Computed values

EAM (force field) predicts that monoclinic Mo2W5 (C2/m, no. 12) ((010) biaxial strain, ε = -1.6%) has an atomic volume of 16 Å³/atom.

MACE-MPA-0 (machine-learned potential) gives rhombohedral ordered CuTa0.5Nb0.5O3 (R3, no. 146) a min. optical phonon freq. at Γ (imag. as negative) of -38.06 cm⁻¹.

PET-OMat-S (machine-learned potential) predicts that monoclinic ordered GaP0.625As0.375 (Pm, no. 6) ((100) biaxial strain, ε = +0.5%) has an energy difference ΔE with respect to the unstrained lattice of 0.539 meV per atom and a mean biaxial stress (tension positive) of 0.761 GPa.

DFT-PBEsol predicts that W2MoO9 (Cmmm) (+2.4% uniaxial strain along [010]) has a cell length a of 7.371 Å, a unit cell dimension b of 13.10 Å, a cell parameter along the c axis of 3.798 Å, a mass per unit volume of 5.500 g/cm3, a mean nearest-neighbour distance of 1.907 Å and a shortest W–X distance (X in the first shell) of 1.899 Å.

DFT-PBE gives Pd2AuIn (Fm-3m) (remark: doubtful: it includes the strain energy of another functional's geometry) an enthalpy of formation of -0.3 eV per atom.

optB86b-vdW predicts that B2NP (P-6m2) has an atomic volume of 13 Å³/atom.

HSE06@PBE predicts that Al2PAs (Cm) (-0.8% biaxial strain in the (001) plane) has a computed Eg (direct) of 2.506 eV.

rev-vdW-DF2 gives orthorhombic SeTeW (Cmc2_1, no. 36) a mass per unit volume of 9.449 g/cm3 and a mean nearest-neighbour distance of 2.616 Å.